Simulation summary

GaTe (gallium telluride), free-standing 2D crystal; PBEsol; IP: 5.34 eV
Cd2 Hg1 Mg2 Te6 Zn1 [C2], -1% biaxial strain parallel to (100); LAK; computed minimum direct energy gap: 1.501 eV
Al1 Ga5 N4 P2 [Cm]; PBE; shortest Ga nearest-neighbour distance: 1.953 Å; longest center-to-vertex distance in the Ga coordination polyhedron: 2.323 Å
Ca4 Se1 Te3 [Pm-3m]; SevenNet-l3i5 (machine-learned potential); E_form: -1.72 eV per atom
MgCaZnO3 [P3m1]; PBEsol; static k value: 8.2
Ag1 F3 Mn1 O1 [P21]; PBE+U; cell length a: 5.442 Å; b: 4.904 Å; c-axis length: 6.213 Å; lattice parameter β (conventional cell): 105.2 degrees
C1 N2 Nb2 W1 [Cm]; PBE; volume per atom: 10.8 A^3/atom
GeO2 (germanium dioxide) [I4/m]; PBE+D3(BJ); E_form: -1.63 eV per atom [expt.: GeO2 (phase not stated): formation enthalpy = -128.6 kcal/mol (298 K)]
cubic perovskite strontium hafnate, external pressure of 3 GPa; PBE; me*: 0.48 m₀
rock-salt InN [Fm-3m], on the lattice of ZrN; LDA; computed E_gap: 0.70 eV [expt.: unstrained InN (P63mc): band gap = 0.7 eV (approximate)]
anatase titanium dioxide, biaxially strained by +3% in the (001) plane, cell otherwise fixed; r2SCAN; strain energy per atom: 30.25 meV per atom; average in-plane stress (σxx + σyy)/2 (tensile > 0): 13.05 GPa
HfZrTiN3 [P3m1]; PET-OMat-S (machine-learned potential); GH: 143.4 GPa; Young's modulus (Voigt–Reuss–Hill average): 359.6 GPa; C11: 419.1 GPa; C12: 138.3 GPa; C13: 167.9 GPa; C33: 404.8 GPa